Computed values

With DFT-r2SCAN, we obtain for iron-doped wurtzite AlN (16.7% of cation sites) (single-domain, fully relaxed Al₄₀Fe₈N₄₈ supercell, one special quasi-random structure) (remark: not checked against measurements; an electronic state is unsure) a piezoelectric constant e33 of 1.34 C/m², a piezoelectric constant e31 of -0.53 C/m², a piezoelectric constant e15 of -0.24 C/m² and a piezoelectric constant e31,f of a clamped film of -0.96 C/m².

With ωB97M-V//ωB97X-D3(BJ), we obtain for the gas-phase oxidative addition CoCp(CO) + SiH2Cl2 → Co(SiH2Cl)CpCl(CO) (remark: this method missed its lab check on activation energies) an activation enthalpy at 298 K (from separated reactants, triplet path) of 42.6 kJ/mol.

With transition-state theory on PBE0-D3(BJ), we obtain for the gas-phase reaction Ga(iBu)3 → GaH(iBu)2 + Me2C=CH2 (remark: not checked against measurements) a log10 of the high-pressure rate constant in s⁻¹ (200 °C) of -0.8, a log10 of the high-pressure rate constant in s⁻¹ (300 °C) of 1.7 and a log10 of the high-pressure rate constant in s⁻¹ (400 °C) of 3.5.

With B2GP-PLYP-D3(BJ)//ωB97X-D3(BJ), we obtain for the gas-phase dissociative electron attachment e⁻ + Mo(CO)4(PF3) → Mo(CO)4 + PF3⁻ (remark: not checked against measurements) a thermochemical threshold energy at 0 K of 1.99 eV.